Simulation summary

Sn substituting for Ga together with added H near the amorphous SiO2/amorphous InGaZnO4 interface (structural model 2), 3.9 Å into the amorphous InGaZnO4 from interface 1
functional: DFT (r2SCAN)
remark: one site in one model; shallow levels aren't counted
stable charge across the gap of amorphous InGaZnO4: 2 e

interstitial H near the interface of amorphous HfO2 on amorphous InGaZnO4, 1.8 Å into the amorphous HfO2 from interface 1, bonded to 1 O at charge +1, bonded to 1 In + 1 Zn at charge -1
functional: hybrid DFT (HSE06)
remark: one site in one model; shallow levels aren't counted
stable charge across the gap of amorphous InGaZnO4: 1 e

O vacancy with added H and F near the interface of amorphous Al2O3 on amorphous InGaZnO4, 0.2 Å into the amorphous InGaZnO4 from interface 1
functional: HISS
remark: one site in one model; shallow levels aren't counted
stable charge across the gap of amorphous InGaZnO4: 2 e